Simulation summary

According to optB88-vdW+U+SOC, an erbium atom occupying an aluminum lattice site (ErAl) in Rh2O3(II)-type alumina (on 1 of 16 sublattice sites) (remark: doubtful) has a total spin magnetic moment of the cell of 2.872 μB, a maximum spin magnetic moment on a single atom of 2.839 μB and a maximum magnitude of the site-projected orbital moment of 2.255 μB. At the r2SCAN level, an orthorhombic-I zirconia(010) slab in Pbca, No. 61 (t_film = 10.0 Å) shows an EA of 3.33 eV. In experiments on ZrO2 (phase not stated), the electron affinity is 2.5 eV. According to HSE06, a platinum atom occupying a copper lattice site (PtCu) in Ti5Cu in Cmmm, No. 65 (on 1 of 6 sublattice sites) has a N(E) within ~0.4 eV of EF of 0.863 states/eV per atom. At the r²SCAN+rVV10 level, BaCa2Al in P21/m, No. 11 shows a N(E) within ~0.4 eV of EF of 0.891 states/eV per atom.